Computed values

Q: What does HSE06 hybrid DFT give for D022 VPt₃ (ε_biax = +1% in the (100) plane)?
A: The lowest optical phonon at the zone centre (negative if imaginary) is 79.37 cm⁻¹.

Q: What does PET-OMat-S (machine-learned potential) give for Sc3NiCu2 in P4/mmm?
A: The lowest optical phonon at the zone centre (negative if imaginary) is 90.36 cm⁻¹.

Q: What does DFT (PBEsol) give for ZrSn₂Ga in I4/mmm?
A: The lowest optical phonon at the zone centre (negative if imaginary) is 80.79 cm⁻¹.

Q: What does HSE06 hybrid DFT give for LaCuS₂ in P3m1 (+0.75% shear deformation between [0001] and [11̄00])?
A: The lowest optical phonon at the zone centre (negative if imaginary) is 43.54 cm⁻¹.

Q: What does MACE-MPA-0 (machine-learned potential) give for BaAg₂SiSTe₃ in Cm?
A: The lowest optical phonon at the zone centre (negative if imaginary) is 16.62 cm⁻¹.

Task: estimate the DFT (PBEsol) result for WTi4 in C2/m (on the lattice of WMo4).
Answer: lowest optical phonon at the zone centre (negative if imaginary) 97.10 cm⁻¹

Q: What does HSE12 give for L12 TiIr₃ (at a pressure of 2 GPa)?
A: The lowest optical phonon at the zone centre (negative if imaginary) is 139.1 cm⁻¹.

Q: What does HSE06 hybrid DFT give for RuCu₂ in P3̄m1?
A: The lowest optical phonon at the zone centre (negative if imaginary) is 100.3 cm⁻¹.

Q: What does MACE-MPA-0 (machine-learned potential) give for Ba₂MgN₆C₆O₆ in R3̄?
A: The lowest optical phonon at the zone centre (negative if imaginary) is 64.34 cm⁻¹.

Task: estimate the DFT-LDA result for Cs2K2Mg4SbP3 in I4mm.
Answer: lowest optical phonon at the zone centre (negative if imaginary) 47.14 cm⁻¹

Q: What does r2SCAN meta-GGA give for Hf₄AlPb in I422?
A: The lowest optical phonon at the zone centre (negative if imaginary) is 59.45 cm⁻¹.

Q: What does DFT-LDA give for MoBr₆ in P3̄1m?
A: The lowest optical phonon at the zone centre (negative if imaginary) is 50.16 cm⁻¹.